Computed values

Q: What does HSE give for the ($\mathrm{V_{O}}$ + $\mathrm{Sc_{Mg}}$) complex in MgO (charge 0, spin 1/2, about C2v symmetry, nucleus: Mg with 5 O at 2.07 to 2.14 Å, 2.93 Å from the atom with the most spin, mean of 2 alike) (remark: the isotropic part lacks core polarization)?
A: The isotropic hyperfine constant a(²⁵Mg) is -20.6 MHz and the anisotropic ²⁵Mg hyperfine coupling constant b (A∥ = a + 2b) is -1.46 MHz.